Computed values

Compound  Symmetry  Case  Theory  N(E) within ~0.2 eV of EF [states/eV per atom]
CuGa₄Y₅  P4/mmm  (110) surface plane, 4.9 Å thick film  HSE06  0.618